Task: estimate the PET-OMat-S (machine-learned potential) result for Zn₃InSe₃S [P4/mmm].
Answer: isotropic shear modulus μ (Hill approximation) 33.15 GPa, Young's modulus (Voigt–Reuss–Hill average) 84.37 GPa, highest Gamma-point phonon wavenumber of the calculated cell 246.9 cm⁻¹, Poisson's ratio νH in the Hill approximation 0.273, polycrystalline longitudinal sound velocity 4.228 km s⁻¹ and transverse acoustic velocity vT in polycrystalline form 2.364 km s⁻¹

Q: What does DFT (PBEsol) give for Zr₄C₃N [Pm-3m]?
A: The isotropic shear modulus μ (Hill approximation) is 183.5 GPa, the Young's modulus (Voigt–Reuss–Hill average) is 440.9 GPa, the formation energy referenced to the Fm-3m phases of ZrN and ZrC is -37.13 meV atom⁻¹, the Poisson's ratio νH in the Hill approximation is 0.202, the polycrystalline longitudinal sound velocity is 8.438 km s⁻¹ and the transverse acoustic velocity vT in polycrystalline form is 5.159 km s⁻¹.

Task: estimate the PET-OMat-S (machine-learned potential) result for Pt9GaSn2 [P-3m1].
Answer: isotropic shear modulus μ (Hill approximation) 55.94 GPa, Young's modulus (Voigt–Reuss–Hill average) 153.3 GPa, highest Gamma-point phonon wavenumber of the calculated cell 177.1 cm⁻¹, formation energy referenced to the Pm-3m phases of Pt₃Ga and Pt₃Sn -0.566 meV atom⁻¹, Poisson's ratio νH in the Hill approximation 0.370 and polycrystalline longitudinal sound velocity 3.929 km s⁻¹

Q: What does MACE-MPA-0 (machine-learned potential) give for InGaSc₂O₆ [R3]?
A: The isotropic shear modulus μ (Hill approximation) is 70.91 GPa, the Young's modulus (Voigt–Reuss–Hill average) is 185.6 GPa, the elastic stiffness coefficient c11 is 281.4 GPa, the elastic stiffness coefficient c12 is 132.0 GPa, the elastic stiffness coefficient c13 is 101.1 GPa and the elastic stiffness coefficient c33 is 237.8 GPa.

Q: What does PET-MAD-S 1.6 (machine-learned potential) give for Ba3Sr [Fm-3m]?
A: The isotropic shear modulus μ (Hill approximation) is 4.31 GPa, the Young's modulus (Voigt–Reuss–Hill average) is 10.87 GPa, the mixing energy relative to Sr and Ba in the Im-3m structure is -1.519 meV atom⁻¹ and the Poisson's ratio νH in the Hill approximation is 0.261.

Q: What does PET-OMAD-S (machine-learned potential) give for ordered Ge₀.₂₅Sn₀.₃₇₅Si₀.₃₇₅ [R3m]?
A: The isotropic shear modulus μ (Hill approximation) is 29.58 GPa, the Young's modulus (Voigt–Reuss–Hill average) is 76.02 GPa, the elastic stiffness coefficient c11 is 102.5 GPa, the elastic stiffness coefficient c12 is 39.04 GPa, the elastic stiffness coefficient c13 is 33.64 GPa and the elastic stiffness coefficient c33 is 112.8 GPa.

Task: estimate the rVV10 result for Cd₂AsPSe₆ [R3].
Answer: isotropic shear modulus μ (Hill approximation) 14.78 GPa, Young's modulus (Voigt–Reuss–Hill average) 38.16 GPa, highest Gamma-point phonon wavenumber of the calculated cell 393.7 cm⁻¹, formation energy referenced to the R-3 phases of CdPSe₃ and CdAsSe₃ 2.756 meV atom⁻¹ and Poisson's ratio νH in the Hill approximation 0.291

Task: estimate the DFT (PBE) result for W₂MoSi₆ [C222] (remark: doubtful).
Answer: isotropic shear modulus μ (Hill approximation) 148.9 GPa, Young's modulus (Voigt–Reuss–Hill average) 363.2 GPa, Poisson's ratio νH in the Hill approximation 0.220, polycrystalline longitudinal sound velocity 6.952 km s⁻¹, transverse acoustic velocity vT in polycrystalline form 4.166 km s⁻¹ and elastic-constant Debye temperature TD 574.9 K

Task: estimate the PET-OMAD-S (machine-learned potential) result for WGeSi [C2/m].
Answer: isotropic shear modulus μ (Hill approximation) 150.4 GPa and Young's modulus (Voigt–Reuss–Hill average) 360.4 GPa

Q: What does WC give for ordered Sn₀.₇₅Si₀.₂₅ [P-4m2]?
A: The isotropic shear modulus μ (Hill approximation) is 26.85 GPa, the Young's modulus (Voigt–Reuss–Hill average) is 68.07 GPa, the mixing energy relative to Si and Sn in the Fd-3m structure is 104.1 meV atom⁻¹, the Poisson's ratio νH in the Hill approximation is 0.268, the polycrystalline longitudinal sound velocity is 4.068 km s⁻¹ and the transverse acoustic velocity vT in polycrystalline form is 2.292 km s⁻¹.

Q: What does DFT-LDA give for SnGeSeTe [R3m]?
A: The isotropic shear modulus μ (Hill approximation) is 30.73 GPa, the Young's modulus (Voigt–Reuss–Hill average) is 75.32 GPa, the elastic stiffness coefficient c11 is 102.6 GPa, the elastic stiffness coefficient c12 is 23.33 GPa and the elastic stiffness coefficient c13 is 29.63 GPa.

Task: estimate the DFT (PBEsol) result for In₃AlGa₂P₃As₃ [Cm].
Answer: isotropic shear modulus μ (Hill approximation) 35.12 GPa, Young's modulus (Voigt–Reuss–Hill average) 89.68 GPa, highest Gamma-point phonon wavenumber of the calculated cell 361.4 cm⁻¹ and formation energy referenced to the R3m phases of InAlPAs and InGaPAs 1.038 meV atom⁻¹